Simulation summary

With HSE06+D3, we obtain for W2O3I4 (C2/m) a mean atomic volume of 26.0 A^3/atom. With DFT-r2SCAN, we obtain for LaRu3Zn2 (P6/mmm) a density of 9.11 g cm⁻³, an E_coh of 4.43 eV/atom and an electronic DOS g(EF) of 0.57 per eV per atom. With DFT-r2SCAN, we obtain for LuU2O6 (P-1) a maximum local magnetic moment of 1.47 μ_B, a μ_0M_s of 0.30 T, a modulus of the electron spin polarization P(EF) of 100 % and an E(lowest non-FM order) − E(FM) of 9 meV per magnetic atom. Calculations on Mn7O8 (I4/mmm) with PBE+U yield a density of 4.84 g cm⁻³ and an electronic DOS g(EF) of 0.11 per eV per atom. With DFT-r2SCAN, we obtain for BaLaF4 (P4/mmm) a density of 5.25 g cm⁻³, an E_coh of 5.59 eV/atom and an electronic DOS g(EF) of 0.13 per eV per atom. With DFT-PBE, we obtain for Co3Zn (Pm-3m) a maximum local magnetic moment of 1.64 μ_B, a μ_0M_s of 1.20 T, a modulus of the electron spin polarization P(EF) of 89 % and an E(lowest non-FM order) − E(FM) of 88 meV per magnetic atom. Calculations on α-lithium aluminate (R-3m) with AFQMC on cohesion (against r2SCAN) yield an AFQMC correction to the cohesive energy of 0.02 eV/atom. With DFT-r2SCAN, we obtain for NbNiPt (P42nm) a bulk modulus of 232 GPa.